First-principles data

anatase hafnium dioxide by PET-OMAD-S+D3(BJ) (machine-learned potential) => structural energy difference relative to the Pca21 form 65.06 meV per atom